| Crystal | Space group | System | Functional | Remark | Surface energy γ [J/m^2] |
|---|---|---|---|---|---|
| monoclinic Hf4Ti2C2N3 | C2/m | (131) facet | DFT (PBEsol) | - | 1.85 |
| HgIn2TiS6 | I41/amd | (112) surface | r²SCAN+rVV10 | - | 0.43 |
| MgGaAlO4 | Imma | (001) surface | DFT (r2SCAN) | - | 1.43 |
| hexagonal YRh5 | P6/mmm | (11-20) facet | DFT (r2SCAN) | - | 2.01 |
| orthorhombic CdGa2SiP4 | Pmn21 | (120) facet | r²SCAN+rVV10 | - | 0.88 |
| hexagonal calcium hexaluminate (CaAl12O19) | P63/mmc | (10-11) facet | DFT (r2SCAN) | perhaps lowered by a distortion | 2.37 |
| cubic AcRhGe3 | Pm-3n | (111) facet | DFT (r2SCAN) | - | 0.80 |
| orthorhombic Th2Tc3CoSi4 | Ibam | (103) facet, without spin polarization | DFT (r2SCAN) | - | 1.83 |
| trigonal HfBe2C2 | P-3m1 | (01-11) facet | DFT (r2SCAN) | - | 1.55 |
| monoclinic potassium orthomolybdate (K2MoO4) | C2/m | (20-1) facet | DFT (r2SCAN) | - | 0.25 |
| trigonal TaNb2Re3 | P-3m1 | (0001) facet | DFT (r2SCAN) | - | 3.55 |
| orthorhombic CaZnS2 | Pna21 | (100) facet | DFT (r2SCAN) | - | 0.40 |